derived from the RPA on formation and cohesion (on r²SCAN's orbitals) predicts that SrV2H6 [P6/mmm] has a random-phase approximation (RPA) formation energy E_f normalized per H atom of -0.407 eV.
derived from the RPA on formation and cohesion (on r²SCAN's orbitals) predicts that NaBa2Al2H11 [I4/mmm] has a random-phase approximation (RPA) formation energy E_f normalized per H atom of -0.564 eV.